Calculated properties

crystal	space group	method	states at the Fermi level [per eV per atom]
tetragonal GaGePt2Sr	P4/nmm	DFT-r2SCAN	0.54
orthorhombic PrRhZn	Pnma	DFT-r2SCAN	0.47
orthorhombic NiPu	Cmcm	DFT-r2SCAN	1.56
tetragonal SbZnZr4	P4/mcc	DFT-r2SCAN	0.84